Computed values

| formula | space group | case | theory | d_min(K–S), q = +1 [Å] | off-center distance of the K dopant, charge state +1 [Å] | d_min(K–S), q = 0 [Å] | off-center distance of the K dopant, charge state 0 [Å] |
|---|---|---|---|---|---|---|---|
| zinc-blende ZnS | F-43m | K on Zn's site | r2SCAN meta-GGA | 2.88 | 1.10 | 2.70 | 0.90 |